Crystal & Symmetry & Case & Method & E(ε) − E(0) [meV atom⁻¹] & Mean biaxial stress (tension positive) [GPa] \\
\hline
AgCu3Ni2Sn2 & Amm2 & +1.5% biaxial strain in the (010) plane & PET-MAD-S 1.6 (machine-learned potential) & 2.892 & 2.185 \\
K$_3$ZnH$_5$ & I4/mcm, tetragonal & +1.5% (001) biaxial strain & PET-MAD-S 1.6 (machine-learned potential) & 0.800 & 0.486 \\